Crystal	Symmetry	System	Functional	Remark	Result
SrSeO4	Cmcm, No. 63	-	r2SCAN meta-GGA	-	root-mean-square displacement of oxygen atoms along a at 298 K 0.138 Å; rms vibrational amplitude of O in the b direction at 298 K 0.108 Å; rms thermal displacement of O atoms parallel to c at 298 K 0.135 Å
C2H9Ag2N2S3Sb	Pc	-	r2SCAN and r2SCAN+rVV10	signs depend on the cell's orientation	Pockels tensor component r11 3.16 pm/V; Pockels tensor component r31 2.54 pm/V; Pockels tensor component r53 1.67 pm/V; Pockels tensor component r62 -0.48 pm/V; Pockels tensor component r13 0.39 pm/V; Pockels tensor component r51 -0.37 pm/V
MgRu2O6	P-31m, No. 162	-	r2SCAN and HSE06	-	frequency ω of the strongest infrared-active mode 453 cm^-1; highest infrared intensity among the vibrational modes 8541 km/mol; total integrated IR intensity 15605 km/mol; max. polar LO freq. 739 cm^-1
cubic SrTiO3	Pm-3m, No. 221	holes	r2SCAN+SOC	-	(S²σ/τ)_max at T = 300 K 32 ×10¹⁰ W/(m K² s); (S²σ/τ)_max at T = 600 K 67 ×10¹⁰ W/(m K² s); (S²σ/τ)_max at T = 900 K 92 ×10¹⁰ W/(m K² s)
BaSi6N8	Imm2, No. 44	-	r2SCAN meta-GGA	without LO-TO splitting	highest phonon wavenumber at q = 0 (without LO–TO splitting) 1138 cm^-1
AgBiSnS3	P2_1/m, No. 11	free carriers (electrons)	HSE06+SOC	-	S (300 K, doping 1e+18 cm⁻³) -541 μV K⁻¹; S (300 K, doping 1e+19 cm⁻³) -344 μV K⁻¹; S (300 K, doping 1e+20 cm⁻³) -160 μV K⁻¹; S (300 K, doping 1e+21 cm⁻³) -64 μV K⁻¹
GaMoO4	I4_1md, No. 109	-	r2SCAN+U and HSE06	-	frequency ω of the strongest infrared-active mode 566 cm^-1; highest infrared intensity among the vibrational modes 1840 km/mol; total integrated IR intensity 7777 km/mol; max. polar LO freq. 811 cm^-1
BaAsF	Cmcm, No. 63	-	HSE06+SOC	-	intrinsic c-axis thermopower at 300 K -1 μV K⁻¹; intrinsic c-axis thermopower at 600 K 1 μV K⁻¹; intrinsic c-axis thermopower at 900 K 1 μV K⁻¹